Simulation summary

With r2SCAN+SOC, we obtain for holes in Ge4As2Te7 [R-3m] (remark: The undoped crystal's own electrons and holes change the coefficient by 10 μV/K or more up to 10¹⁸ per cm³ at 300 K, up to 10¹⁹ at 600 K and up to 10²⁰ at 900 K, and the second set's often at heavier doping and lower temperature too. Those values hang on the gap, and on giving electrons and holes the same relaxation time. r2SCAN can close a real gap) a S at carrier concentration 1e+18 cm⁻³ and T = 900 K of 63 uV/K, a S at carrier concentration 1e+19 cm⁻³ and T = 900 K of 79 uV/K and a S at carrier concentration 1e+20 cm⁻³ and T = 900 K of 164 uV/K. With HSE06+SOC, we obtain for holes in Bi2S3 [R-3m] a S at carrier concentration 1e+18 cm⁻³ and T = 900 K of 20 uV/K. Calculations on free carriers (electrons) in Pt4Sb4Ti3 [I-42m] with HSE06+SOC yield a S at carrier concentration 1e+18 cm⁻³ and T = 900 K of -746 uV/K, a S at carrier concentration 1e+19 cm⁻³ and T = 900 K of -568 uV/K, a S at carrier concentration 1e+20 cm⁻³ and T = 900 K of -372 uV/K and a S at carrier concentration 1e+21 cm⁻³ and T = 900 K of -192 uV/K. Calculations on hole carriers in B2Hf3Ir5 [P4/mbm] with HSE06+SOC yield a S at carrier concentration 1e+18 cm⁻³ and T = 900 K of -3 uV/K, a S at carrier concentration 1e+19 cm⁻³ and T = 900 K of -3 uV/K and a S at carrier concentration 1e+20 cm⁻³ and T = 900 K of -3 uV/K. Calculations on free carriers (electrons) in BiInS2 [C2/c] with HSE06+SOC yield a S at carrier concentration 1e+18 cm⁻³ and T = 900 K of -4 uV/K, a S at carrier concentration 1e+19 cm⁻³ and T = 900 K of -4 uV/K, a S at carrier concentration 1e+20 cm⁻³ and T = 900 K of -3 uV/K and a S at carrier concentration 1e+21 cm⁻³ and T = 900 K of 1 uV/K. Calculations on hole carriers in GeNiS3 [C2/m] with HSE06+SOC yield a S at carrier concentration 1e+18 cm⁻³ and T = 900 K of 731 uV/K, a S at carrier concentration 1e+19 cm⁻³ and T = 900 K of 532 uV/K and a S at carrier concentration 1e+20 cm⁻³ and T = 900 K of 336 uV/K. With r2SCAN+SOC, we obtain for hole carriers in CuGe4Hf2 [Cmcm] (remark: The undoped crystal's own electrons and holes change the coefficient by 10 μV/K or more up to 10²¹ per cm³ at 300 K, up to 10²¹ at 600 K and up to 10²¹ at 900 K, and the second set's often at heavier doping and lower temperature too. Those values hang on the overlap, and on giving electrons and holes the same relaxation time) a S at carrier concentration 1e+18 cm⁻³ and T = 900 K of 12 uV/K, a S at carrier concentration 1e+19 cm⁻³ and T = 900 K of 12 uV/K and a S at carrier concentration 1e+21 cm⁻³ and T = 900 K of 9 uV/K. Calculations on hole carriers in triclinic Mg2O7V2 with HSE06+SOC (remark: The holes are so heavy that they may hop rather than move in bands, which the calculation assumes) yield a S at carrier concentration 1e+18 cm⁻³ and T = 900 K of 850 uV/K, a S at carrier concentration 1e+19 cm⁻³ and T = 900 K of 651 uV/K, a S at carrier concentration 1e+20 cm⁻³ and T = 900 K of 453 uV/K and a S at carrier concentration 1e+21 cm⁻³ and T = 900 K of 256 uV/K. Calculations on free carriers (electrons) in ClOSc [Pmmn] with HSE06+SOC yield a S at carrier concentration 1e+18 cm⁻³ and T = 900 K of -827 uV/K, a S at carrier concentration 1e+19 cm⁻³ and T = 900 K of -628 uV/K, a S at carrier concentration 1e+20 cm⁻³ and T = 900 K of -430 uV/K and a S at carrier concentration 1e+21 cm⁻³ and T = 900 K of -235 uV/K. Calculations on free carriers (electrons) in CeCl6Cs2 [P-3m1] with r2SCAN+SOC (remark: The undoped crystal's own electrons and holes change the coefficient by 10 μV/K or more up to 10¹⁹ per cm³ at 900 K, and the second set's often at heavier doping and lower temperature too. Those values, of which some even have their sign reversed, hang on the gap, and on giving electrons and holes the same relaxation time. r2SCAN usually makes a gap too narrow. HSE06 gives these bands a gap of 3.09 eV; The electrons are so heavy that they may hop rather than move in bands, which the calculation assumes) yield a S at carrier concentration 1e+21 cm⁻³ and T = 900 K of -391 uV/K. With HSE06+SOC, we obtain for hole carriers in β-HgS [F-43m] a S at carrier concentration 1e+18 cm⁻³ and T = 900 K of -104 uV/K, a S at carrier concentration 1e+19 cm⁻³ and T = 900 K of 284 uV/K, a S at carrier concentration 1e+20 cm⁻³ and T = 900 K of 302 uV/K and a S at carrier concentration 1e+21 cm⁻³ and T = 900 K of 131 uV/K. Calculations on hole carriers in zircon-type LuO4V [I4_1/amd] with HSE06+SOC yield a S at carrier concentration 1e+18 cm⁻³ and T = 900 K of 873 uV/K, a S at carrier concentration 1e+19 cm⁻³ and T = 900 K of 674 uV/K, a S at carrier concentration 1e+20 cm⁻³ and T = 900 K of 476 uV/K and a S at carrier concentration 1e+21 cm⁻³ and T = 900 K of 282 uV/K. With r2SCAN+SOC, we obtain for hole carriers in BiInTe [Pnma] (remark: The undoped crystal's own electrons and holes change the coefficient by 10 μV/K or more up to 10¹⁹ per cm³ at 600 K and up to 10²⁰ at 900 K, and the second set's often at heavier doping and lower temperature too. Those values, of which some even have their sign reversed, hang on the gap, and on giving electrons and holes the same relaxation time. r2SCAN usually makes a gap too narrow. HSE06 gives these bands a gap of 0.37 eV) a S at carrier concentration 1e+19 cm⁻³ and T = 900 K of -6 uV/K. With HSE06+SOC, we obtain for free carriers (electrons) in CaSn4Te5 [Immm] a S at carrier concentration 1e+18 cm⁻³ and T = 900 K of -43 uV/K.